Computed values

Within r2SCAN meta-GGA, a neutral C vacancy (next to 4 Hf and 2 Ti) in TiHfCN (I-4m2) (supercell of 32 atoms) is found to have a mean radial displacement of the defect's first coordination shell (positive outward) of 0.083 Å and a maximum atomic displacement in the host lattice of 0.176 Å.